{"compound": "HfO2", "space_group": "#29", "system": "complex formed by Mg at the Hf position and an O-site vacancy, charge -1, spin 1/2, on the O site with 3 Hf at a mean 2.10 Å, about C1 symmetry, nucleus: Hf with 6 O at 2.02 to 2.20 Å, with the most spin", "method": "r2SCAN on HSE06 geometries", "remark": "the electron may be partly the host's own", "net spin on the atom (in its Voronoi cell) [electrons]": 0.255}